α-calcium fluoride | GGA-PBE | lowest zone-center optical phonon frequency (negative if imaginary) 227.7 cm⁻¹
IrNi7Si8 (space group Cm, no. 8) | GGA-PBE | N(E) within ~0.4 eV of E_F 0.269 states/eV per atom
MoS3 (space group P21/m) | rVV10 | density ρ 3.284 g/cc | mean nearest-neighbour (NN) spacing 2.214 Å | lattice parameter a 6.130 Å | b-axis lattice constant 4.469 Å | cell parameter along the c axis 7.402 Å | cell angle beta (conventional cell) 106.7 deg
zincblende magnesium selenide (space group F-43m, no. 216) | GGA-PBEsol | theoretical E_g 2.52 eV; vs observed: band gap = 4.05 eV (zinc blende, 300 K)